{"formula": "Ag2GaGeTe4", "sg": "I-4", "xc": "PBEsol", "N(E) within ~0.4 eV of E_F [states/eV per atom]": 0.314}
{"formula": "Al5HfNi", "sg": "P4/mmm", "xc": "LAK", "N(E) within ~0.4 eV of E_F [states/eV per atom]": 0.347}
{"formula": "In3Ir", "sg": "Cmcm", "case": "neutral In vacancy (VIn) (12-fold site), supercell size: 24 atoms", "xc": "PBEsol", "N(E) within ~0.4 eV of E_F [states/eV per atom]": 0.423}
{"formula": "CeNi2", "sg": "Fd-3m", "case": "Mn substituting for Ni, 1 in 16", "xc": "r2SCAN+SOC", "N(E) within ~0.4 eV of E_F [states/eV per atom]": 1.774}
{"formula": "Cu3Pd", "sg": "P63/mmc", "case": "neutral interstitial H atom (H_i), supercell size: 24 atoms", "xc": "rev-vdW-DF2", "N(E) within ~0.4 eV of E_F [states/eV per atom]": 0.311}
{"formula": "ordered Hf0.6Zr0.4Se1.4Te0.6", "sg": "P3m1", "case": "I dopant on a Se site (ISe) (site 6 of 7), substituted fraction x = 1/21", "xc": "r2SCAN+D3(BJ)", "N(E) within ~0.4 eV of E_F [states/eV per atom]": 0.229}
{"formula": "La2Ni3P4", "sg": "P-4m2", "case": "neutral P vacancy (VP) (3-fold site), supercell size: 36 atoms", "xc": "PBEsol", "N(E) within ~0.4 eV of E_F [states/eV per atom]": 0.445}
{"formula": "ordered Cd0.5Zn0.5Sn3O4", "sg": "Pm", "xc": "HISS", "N(E) within ~0.4 eV of E_F [states/eV per atom]": 0.093}
{"formula": "Ge4Pd2Sc3", "sg": "C2/m", "xc": "PBEsol", "N(E) within ~0.4 eV of E_F [states/eV per atom]": 0.422}
{"formula": "Ta5TiW6", "sg": "C2/m", "case": "neutral Ta vacancy (VTa) (site 2 of 3), supercell size: 24 atoms", "xc": "r²SCAN", "N(E) within ~0.4 eV of E_F [states/eV per atom]": 0.925}
{"formula": "RhPd2In4", "sg": "I4/mmm", "case": "neutral In vacancy, 28-atom cell", "xc": "r2SCAN+SOC", "N(E) within ~0.4 eV of E_F [states/eV per atom]": 0.442}
{"formula": "C2Hf8N3", "sg": "C2/m", "xc": "r2SCAN+SOC", "N(E) within ~0.4 eV of E_F [states/eV per atom]": 0.404}
{"formula": "CoSiTa", "sg": "Pnma", "case": "neutral antisite Co on the Ta sublattice (CoTa), supercell size: 24 atoms", "xc": "AM05", "N(E) within ~0.4 eV of E_F [states/eV per atom]": 0.638, "spin polarization near E_F [%]": -2.57, "net μ_spin per cell [Bohr magnetons]": 1.637, "maximum site-projected spin moment [Bohr magnetons]": 1.023}
{"formula": "CNNbTa", "sg": "P3m1", "case": "neutral C vacancy (VC) (site 3 of 3), supercell size: 48 atoms", "xc": "r²SCAN", "N(E) within ~0.4 eV of E_F [states/eV per atom]": 0.367}
{"formula": "Pt3Se5Te3Zr", "sg": "P3m1", "case": "S dopant on a Se site (SSe) (site 5 of 5), substituted fraction x = 1/15", "xc": "LDA", "N(E) within ~0.4 eV of E_F [states/eV per atom]": 0.350}
{"formula": "AlBaGeZn2", "sg": "I4mm", "case": "neutral Zn vacancy (VZn), supercell size: 25 atoms", "xc": "r²SCAN", "N(E) within ~0.4 eV of E_F [states/eV per atom]": 0.324}